DFT results

According to PBE, Nb₃V [Fm3̄m, #225] has a D(E) averaged from about 0.4 eV below to about 0.4 eV above EF of 1.413 states/eV per atom.

At the WC level, Y₂LuB₆ [R3̄m, #166] shows a D(E) averaged from about 0.4 eV below to about 0.4 eV above EF of 0.315 states/eV per atom.

According to PBE, TaNbC [P3m1] (1 + 1 superlattice) has a D(E) averaged from about 0.4 eV below to about 0.4 eV above EF of 0.381 states/eV per atom.

At the r2SCAN level, Sc₆InSnC₂ [Fm3̄m, #225] shows a D(E) averaged from about 0.4 eV below to about 0.4 eV above EF of 0.336 states/eV per atom.